Computed values

Q: What does rev-vdW-DF2 give for the MoCl5/β-Mo2N(001) adsorption system, bare surface (0.69 intact molecules per nm²) (remark: the same calculation in r2SCAN+rVV10 missed its lab check; the surface is metastable, as it has a lower form)?
A: The ΔE_ads (negative means binding) is -6.48 eV.

Q: What does rev-vdW-DF2 give for InCl3 adsorbed on Ru(0001), with a quarter layer of O in hcp hollows (2×2) (coverage 0.99 per nm², intact) (remark: not checked against measurements; partly dissociated, with a bond stretched by over 18%; counts from the monomer, though the vapour can be largely dimers; at best metastable, as a reacted form is lower in r2SCAN+rVV10)?
A: The ΔE_ads (negative means binding) is -2.90 eV.